{"formula": "Sc₄Ir₃Zn", "sg": "No. 139", "xc": "r²SCAN", "density of states at the Fermi level with spin-orbit coupling [per eV per atom]": 0.37, "E_coh (SOC) [eV/atom]": 5.53}
{"formula": "Sc₄NiCu₂Ag", "sg": "No. 166", "xc": "r²SCAN", "interband ε2 at 0.5 eV": 70, "interband ε2 at 0.75 eV": 20, "interband ε2 at 1 eV": 9.7, "interband ε2 at 1.25 eV": 6.5, "interband ε2 at 1.5 eV": 6.3, "interband ε2 at 2 eV": 6.6}
{"formula": "FeNi2B", "sg": "Pnma", "xc": "r²SCAN", "Fe 3d PDOS per atom integrated over occupied states": 6.6, "centre of gravity of the occupied Fe 3d states with respect to the Fermi energy [eV]": -3.29, "Ni 3d PDOS per atom integrated over occupied states": 8.8, "centre of gravity of the occupied Ni 3d states with respect to the Fermi energy [eV]": -2.46, "B 2p PDOS per atom integrated over occupied states": 2.9, "centre of gravity of the occupied B 2p states with respect to the Fermi energy [eV]": -4.87}
{"formula": "Ba₂CoF₆", "sg": "No. 2", "xc": "r2SCAN+U", "elastic stiffness constant C11 [GPa]": 104, "elastic stiffness constant C12 [GPa]": 54.9, "elastic stiffness constant C13 [GPa]": 55.2, "elastic stiffness constant C22 [GPa]": 104, "elastic stiffness constant C23 [GPa]": 55.2, "elastic stiffness constant C33 [GPa]": 93.1}
{"formula": "K₂PaNpTe₄", "sg": "No. 10", "xc": "r2SCAN+rVV10", "volume [A^3/atom]": 36.0}
{"formula": "EuMn₂As₂", "sg": "No. 164", "xc": "r2SCAN+U", "mean local plus induced spin moment per Eu atom [Bohr magnetons]": 7.02, "mean local plus induced spin moment per Mn atom [Bohr magnetons]": 4.59}
{"formula": "Y₂RhB₁₀", "sg": "No. 55", "xc": "r²SCAN", "mean imaginary part of the interband dielectric function from 800 to 2500 nm": 12}
{"formula": "InICl2", "sg": "P-1", "xc": "r2SCAN+rVV10", "In-site Vzz [×10²¹ V/m²]": 0.93, "(Vxx − Vyy)/Vzz at the In site": 0.29, "size of the In NMR quadrupolar coupling CQ [MHz]": 17.4, "In NQR frequency ν_NQR (highest line) [MHz]": 2.88, "I-site Vzz [×10²¹ V/m²]": -47.5, "(Vxx − Vyy)/Vzz at the I site": 0.33}
{"formula": "LaOTeSe₂", "sg": "No. 129", "xc": "r²SCAN", "bulk modulus [GPa]": 64}
{"formula": "Ce₃W₂N₆", "sg": "No. 139", "xc": "r²SCAN", "minimum tungsten–nitrogen bond distance d_min [Å]": 1.97, "minimum cerium–nitrogen bond distance d_min [Å]": 2.32}
{"formula": "Cs₄SnGeS₆", "sg": "No. 8", "xc": "r2SCAN+rVV10", "elastic stiffness constant C46 [GPa]": -0.2}
{"formula": "C₇H₅BrO₂", "sg": "No. 14", "xc": "HSE", "calculated VBM–CBM gap [eV]": 3.20}
{"formula": "La₃GaSi₃", "sg": "No. 44", "xc": "r²SCAN", "resistivity–mean free path product along the worst axis [×10⁻¹⁶ Ω m²]": 46.4, "degree of spin polarization of the current [%]": 13}
{"formula": "Rb3LaPu2S6", "sg": "C2/m", "xc": "r2SCAN+rVV10", "average partial charge on rubidium by Bader partitioning [e]": 0.80, "average partial charge on lanthanum by Bader partitioning [e]": 1.91, "average partial charge on plutonium by Bader partitioning [e]": 1.84, "average partial charge on sulfur by Bader partitioning [e]": -1.33}
{"formula": "Sc2In2S", "sg": "R-3m", "xc": "r²SCAN", "S 3p PDOS per atom integrated over occupied states": 4.7, "centre of gravity of the occupied S 3p states with respect to the Fermi energy [eV]": -5.46}
{"formula": "NiGe", "sg": "No. 12", "xc": "r²SCAN", "L* value": 78, "CIE 1976 a* coordinate": -1, "CIE b*": 8, "chroma C*": 8}
{"formula": "Na₂PbUO₆", "sg": "No. 146", "xc": "r²SCAN", "electron effective mass mn* (density of states) [m_e]": 2.2, "effective density of states in the conduction band at 300 K [per cm³]": 8.4e+19, "energy separation between the two lowest conduction bands [eV]": 0.15, "hole effective mass [m_e]": 1.1, "hole DOS mass mdh [m_e]": 3.3, "effective DOS Nv (T = 300 K) [per cm³]": 1.5e+20}
{"formula": "C₁₅H₁₄O₄S", "sg": "No. 2", "xc": "r2SCAN+rVV10", "C 2p PDOS per atom integrated over occupied states": 2.8, "centroid of the occupied C 2p PDOS (E_VBM = 0) [eV]": -5.15, "H 1s PDOS per atom integrated over occupied states": 0.7, "centroid of the occupied H 1s PDOS (E_VBM = 0) [eV]": -5.93, "O 2p PDOS per atom integrated over occupied states": 4.6, "centroid of the occupied O 2p PDOS (E_VBM = 0) [eV]": -4.19}
{"formula": "Ag₂GaBi", "sg": "No. 166", "xc": "r²SCAN", "spectral position of the reflectivity minimum [nm]": 420, "reflectivity at the dip wavelength [%]": 55}
{"formula": "Rb₃CaPb₂Br₉", "sg": "No. 164", "xc": "r2SCAN+rVV10 shifted to the HSE06 gap", "n(0)": 1.88, "high-frequency dielectric constant": 3.55, "refractive index at 589 nm": 1.96, "Δn(λ → ∞)": 0.009, "Δn at 589 nm": 0.010, "reciprocal dispersive power": 15}
{"formula": "La₆NiAs₂", "sg": "No. 189", "xc": "r2SCAN+rVV10", "minimum lanthanum–nickel bond distance d_min [Å]": 2.87, "minimum lanthanum–arsenic bond distance d_min [Å]": 3.22}
{"formula": "Ti₂TaVC₄", "sg": "No. 10", "xc": "r²SCAN", "magnetic moment at the V site [Bohr magnetons]": 0.30}
{"formula": "Ba₂TiOF₆", "sg": "No. 9", "xc": "r²SCAN", "modulus of elasticity in shear [GPa]": 29.8, "tensile modulus [GPa]": 77.0, "negative ratio of transverse to axial strain": 0.29, "mass per unit volume [g/cm^3]": 4.89, "bulk modulus [GPa]": 61.6, "Ranganathan–Ostoja-Starzewski anisotropy index": 0.29}
{"formula": "Ba₃Pt₂Zn₂As₄", "sg": "No. 164", "xc": "r2SCAN+rVV10", "volume [A^3/atom]": 24.8}